Computed values

Calculations on InMe3 adsorbed on β-Si3N4(10-10) with 4.5 NH2 and 4.5 NH per nm² (adsorbed without dissociation, 0.76/nm²) with r2SCAN+rVV10 yield a shortest bond from adsorbate In to surface N of 2.35 Å and a largest change in In-C bond length on adsorption of 0.041 Å.